Computed values

At the r2SCAN+rVV10 level, Cd2SiTe2Se2 (C2) shows a volume per atom of 29.1 A^3/atom.
At the r2SCAN with the gap of HSE06, with independent particles level, BeSn(BO₃)₂ (R-3, no. 148) shows a largest principal static electronic refractive index n(0) of 1.84 and a Wemple–DiDomenico oscillator energy of 12.3 eV.
At the r2SCAN level, stage-1 LiC₆ shows a volume per atom of 8.4 A^3/atom.
At the r2SCAN level, a (102) slab of ZnBe₃Te₄ (I-42m, no. 121) shows an ionisation energy of 5.52 eV.
According to phonons alone in r2SCAN, at 300 K, LiPdBe₄ (F-43m, no. 216) (spin-orbit: if heavy) has a ρph(300 K) of 12.30 μΩ-cm and an electron mean free path λ at 300 K (r2SCAN, with any SOC correction) of 8.6 nm.
According to r2SCAN, LaTa₂O₅N (P4/mmm, no. 123) has a heat of formation of -2.96 eV/atom.
At the HSE06 level, phosphorus(V) oxide (P₂O₅) (C2/c, no. 15) shows a computed minimum vertical gap between the valence and conduction bands of 7.44 eV.
According to PBEsol, TaNb₅Ga₂ (P-4m2, no. 115) has a total magnetic moment per atom of 0.00 μB/atom.
At the r2SCAN+D4 level, GaGeSe (P-3m1, no. 164) shows a volumetric mass density of 5.07 g cm⁻³ and an energy above the lowest-energy combination of other phases of 15 meV per atom.
According to r2SCAN, Ir₆Zn₂B (Fm-3m, no. 225) has a total magnetic moment per atom of 0.00 μB/atom.
According to derived from harmonic phonons (r2SCAN, with PBEsol+U's Born charges), Li₁₈ZnNi₃Mn₄(CO₃)₈F₁₈ (P3, no. 143) has a CV per unit volume at 298 K (r²SCAN, harmonic) of 3.26 MJ/(m³·K).
At the r2SCAN level, a (010) slab of Li₂Cd₃GeTe₄S₂ (P1, no. 1) shows a surface energy of 0.24 J/m².
According to r2SCAN+rVV10, BaTb₂S₄ (Pnma, no. 62) has a heat of formation of -2.51 eV/atom.
According to Boltzmann equation in r2SCAN, CsAl(CN₂)₂ (P4₁22, no. 91) (temperature: 300) has a mean phonon Γ/ω (r2SCAN, 300 K) of 42.7 %.
According to r2SCAN, Ac₄IrCSeI (Pm, no. 6) has a total magnetic moment per atom of 0.00 μB/atom.
At the HSE06 level, HoTa₃O₆ (P6₃22, no. 182) (remark: 4f levels left out) shows a computed band gap Eg of 2.32 eV.